Calculated properties

non-crystalline Ga-Zn oxide of metal composition Ga:Zn = 1:5, O atom (of a hydroxyl; neighbours Zn at 1.97 Å (which has 4 O), Zn at 1.98 Å (4 O), Zn at 2.46 Å (5 O); H at 0.971 Å; 0.97 Å from the defect) at interstitial H (charge +1; as a hydroxyl; nearest metals Zn at 2.3 Å, Zn at 2.3 Å, Zn at 2.5 Å, Zn at 2.6 Å and Zn at 2.6 Å) / r2SCAN ΔSCF (remark: a learned potential made the glass; without the cell's charged background, about 0.2 eV higher per unit of positive charge) / O 1s XPS binding energy shift vs. the mean over O atoms in the defect-free film: 1.13 eV
GaP, vacancy-assisted diffusion of substitutional As on P sites, path: the lowest for long-range travel, charge -1 / r²SCAN (remark: a rival form or path lies close; not checked against measurements) / lowest principal component of the activation elastic dipole tensor, transition state minus the orientation average of the ground state (positive if the crystal expands): -6.3 eV / middle principal value of the elastic dipole difference between the transition state and the orientational average of the ground state, positive for expansion: 4.5 eV / ΔP_max, largest principal elastic dipole of the transition state after subtracting the orientation-averaged ground-state dipole (positive for dilatation of the crystal): 14.7 eV
layered hexagonal (held flat) GaN with P on 4.17% of the anion sites, stress-free, Ga48P2N46 cell / r2SCAN+rVV10 (remark: the same calculation in HSE06 missed its lab check) / calculated band gap (counting any defect levels): 1.68 eV
non-crystalline Ga-Zn oxide of metal composition Ga:Zn = 1:2, O atom (bonded to 1 Ga and 3 Zn; 2.95 Å from the defect) at interstitial H (charge +1; as a hydroxyl; nearest metals Ga at 2.4 Å, Zn at 2.5 Å, Zn at 2.5 Å, Zn at 2.7 Å and Zn at 2.7 Å) / LAK on r2SCAN geometries (remark: such values missed their lab check; a learned potential made the glass; includes a lasting rearrangement of the glass) / ¹⁷O quadrupolar coupling constant C_Q: 2.56 MHz
H interstitial near the amorphous SiO2/monolayer MoS2 interface, 0.4 Å into monolayer MoS2 from interface 2, bonded to 1 O in charge state +1 and to 1 S in charge state -1 / HSE06+D3(BJ) (remark: one site in one model; its depth differs with its charge; this method missed its lab check) / trap level E_t(+1/0) measured from E_V of the MoS2 monolayer: 1.56 eV / (+1/0) charge transition level relative to the monolayer MoS2 CBM, measured downward: 0.56 eV / (+1/0) charge transition level above the VBM of amorphous SiO2: 4.33 eV / conduction band minimum of amorphous SiO2 minus the (+1/0) charge transition level: 3.14 eV
Si0.5Ge0.5(100), with OH on each dimer's Si and H on its Ge, on alternate sides of the row, surface O atom (bonded to H and Si, and to B of the adsorbate; level with the adsorbate-free surface's top heavy atom) beside intact adsorbed BF3, coverage 0.82 per nm² / r2SCAN on r2SCAN+rVV10 geometries (remark: one random arrangement of the alloy) / net Bader charge of the oxygen atom in the ground state: -1.49 e / Bader charge of O with the core hole (hole charge included): -0.95 e
interstitial C at the Σ3 (111)[1-10] symmetric tilt grain boundary in CsCl-type NiAl, one solute atom per 0.57 nm² / r²SCAN (remark: not checked against measurements; the fracture surfaces are metastable) / change in Griffith work of interfacial separation per solute atom (Rice-Wang, negative if embrittling), solute kept at the site where cleavage finds it: -0.23 eV / ΔW_sep (solute at its as-cleaved surface site): -0.06 J m⁻² / ΔE_FS, interstitial solute from bulk NiAl to the cleaved surface, solute not relocated after cleavage (negative if bound): -1.55 eV
cubic diamond (C), point defect Au_C, charge +1, spin 1, about C3v symmetry, nucleus: C with 4 C at 1.54 to 1.57 Å, 2.95 Å from the atom with the most spin, mean of 3 alike / HSE / principal ¹³C hyperfine coupling constant of smallest magnitude: 5.68 MHz / middle principal component of the carbon-13 HFC tensor (ordered by magnitude): 7.26 MHz / largest-magnitude principal component of the carbon-13 HFC tensor: 7.49 MHz / core-polarization contribution to the ¹³C isotropic hyperfine coupling constant: -1.01 MHz
clean Rh(111) surface, C atom (in C10H10Co2O4; bonded to O and Co, and to 3 Rh of the surface) of reacted dicobalt hexacarbonyl tert-butylacetylene (split into C10H10Co2O4 (on Rh) and 2 × CO (on Rh)), adsorbate coverage of 1.01 per nm² / r2SCAN ΔSCF on r2SCAN+rVV10 geometries (remark: not checked against measurements; other products may be lower) / core-level C 1s binding-energy shift (relative to C bonded to O and Co in gaseous CCTBA, a mean over 6 such atoms, after adding the adsorbate-free surface's work function): -2.63 eV / initial-state part of the C 1s shift (relative to C bonded to O and Co in gaseous CCTBA, a mean over 6 such atoms, after adding the adsorbate-free surface's work function): 0.34 eV / final-state (screening) part of the C 1s shift (relative to C bonded to O and Co in gaseous CCTBA, a mean over 6 such atoms, after adding the adsorbate-free surface's work function): -2.97 eV
a shorted capacitor of polar (Pca21) Hf0.5Zr0.5O2 (001) between O-ended RuO2(100) electrodes, 8 cation planes thick, ordered alloy, rutile RuO2 strained to fit the film, abrupt single-domain model, polarization counted from cubic fluorite, with 1/2 H added for each outermost cation at its top interface, polarized away from the top interface / PBEsol on r2SCAN+rVV10 geometries (remark: the same calculation in HSE06 missed its lab check; sensitive to spin) / n-type SBH (polarization away from the interface): 2.65 eV / n-type SBH (polarization into the interface): 1.66 eV / hole barrier height for polarization directed away from the interface: 1.37 eV / hole SBH at the interface on the head side of the polarization vector: 2.36 eV
anatase (TiO2), point defect Cr_Ti, charge -1, spin 3/2, about D2d symmetry, nucleus: Cr with 6 O at 1.97 to 1.98 Å, part of the defect and with the most spin / DD-PBE0 on HSE06 geometries (remark: not checked against measurements) / C_Q(⁵³Cr): 3.45 MHz
non-crystalline In-Ga oxide of metal composition In:Ga = 3:1, O atom (neighbours In at 2.17 Å (which has 5 O), In at 2.27 Å (5 O), In at 2.28 Å (6 O), In at 2.39 Å (5 O); 2.44 Å from the defect) at interstitial H (charge -1; as H on metal; nearest metals In at 1.8 Å, In at 2.1 Å, In at 2.8 Å, In at 2.9 Å and In at 3.5 Å) / HSE06 ΔSCF on r2SCAN geometries (remark: not checked against measurements; a learned potential made the glass; usually not the lowest form at this charge; without the cell's charged background, about 0.2 eV higher per unit of positive charge) / O 1s XPS binding energy shift vs. the mean over O atoms in the defect-free film: -0.34 eV
Mg-substituted polar orthorhombic ZrO2 with Mg on 3.12% of cation sites, having compensating vacancies on 1.56% and uncompensated vacancies on 3.12% of its O sites, no applied stress, one SQS realization with cell contents Zr31MgO61 / r2SCAN+rVV10 / mean Bader charge on Mg atoms: 1.77 e / mean Bader charge on Zr atoms: 2.61 e / mean Bader charge on O atoms: -1.35 e
p(2×2)-O on Ir(111) at a quarter monolayer in fcc hollows, band of the symmetric Ir-O stretch of O bonded to two Ir and Ru (one mode per cell) at the reacting site after the step RuCp2 → Ru(C5H5)* + C5H5*, cell area 1.0 nm² / GGA-PBEsol (remark: the product may have lower forms) / average length of the stretching bonds: 2.088 Å
amorphous Ga-Zn oxide (Ga:Zn = 1:1), O atom (bonded to 2 Ga and 1 Zn at 1.87 to 1.97 Å), defect-free, quenched sample 3 / r²SCAN (remark: such values missed their lab check; a learned potential made the glass) / ¹⁷O quadrupolar coupling constant C_Q: 3.96 MHz / quadrupole asymmetry parameter η: 0.56
cubic Y2O3, Ge_Y–O_i pair, charge +2, spin 1/2, on the Y site with 6 O at a mean 2.28 Å, about C1 symmetry, nucleus: Y with 6 O at 2.20 to 2.46 Å, 2.35 Å from the atom with the most spin / PBEsol on HSE06 geometries / net unpaired spin inside the atomic Voronoi polyhedron: -0.004 electrons